DFT results

## Co(tmeda)Cl2* + SiCl3* → Co(tmeda)Cl* + SiCl4* on CoSi2(110) (Co/Si-terminated), tmeda: tetramethylethylenediamine
harmonic transition-state theory on rev-vdW-DF2 results
remark: this method missed its lab check on barriers; only an estimate, as no saddle converged; further bonds break past the saddle
log10 of the reverse rate constant in s⁻¹ at 300 °C, per site at unit coverages: 13.1

## reaction Si3H8* → SiH3SiH2* + SiH3* on Si-terminated C54-TiSi2(111) precovered with 3.7 N(CH3)2 per nm², lateral cell area: 1.36 nm²
rev-vdW-DF2 results
remark: this method missed its lab check on clean surfaces' barriers; the layer rearranges into a higher form than its reference, and a lower one may exist; a lower path, on which other bonds change too, may exist; any barrier to entering the layer is left out
apparent activation barrier, referenced to the gas-phase reactant: 0.87 eV

## gallium arsenide, Ga(As)–Ga(As), charge -1, spin 1/2, about C1 symmetry, nucleus: Ga with 4 Ga at 2.39 to 2.55 Å, part of the defect and with the most spin
r2SCAN on HSE06 geometries results
remark: sensitive to the k-mesh; rough, as it's sensitive to the k-mesh; the isotropic part lacks core polarization; in a test radical the isotropic part was over 25% off the all-electron value
isotropic hf interaction constant a of ⁶⁹Ga: -101 MHz
dipolar hyperfine coupling T(⁶⁹Ga) (A∥ = A_iso + 2T): 66.8 MHz

## gas-phase addition pathway from CrO2Cl2 + HI to CrO(OH)Cl2I
ωB97X-D3(BJ) results
remark: hybrids probably favor this open-shell state too much
Hirshfeld charge on Cr in the product: 0.58 e